Simulation summary

With r2SCAN meta-GGA, we obtain for Y12O12C4N8TeSe in P2/m a net magnetic moment μ of 0.00 μB per atom.
With r2SCAN meta-GGA, we obtain for Al2Y3B3O12 in Ia-3d a net magnetic moment μ of 0.00 μB per atom.
With r²SCAN+U+rVV10, we obtain for Cu3Rb2O4 in I4/mmm (remark: the magnetic order is undecided) a net magnetic moment μ of 0.06 μB per atom.
Calculations on CdPbK2Se4 in I-42m with r²SCAN+rVV10 yield a net magnetic moment μ of 0.00 μB per atom.
Calculations on SnBa4As4 in P42/nmc with r²SCAN+rVV10 yield a net magnetic moment μ of 0.00 μB per atom.
With r²SCAN+rVV10, we obtain for AcAt3 in P63/m a net magnetic moment μ of 0.00 μB per atom.
Calculations on Ta26W3Bi in P4/mmm with r²SCAN+rVV10 yield a net magnetic moment μ of 0.00 μB per atom.
Calculations on AlGaSc2O6 in P31m with HSE06+D3 yield a net magnetic moment μ of 0.00 μB per atom.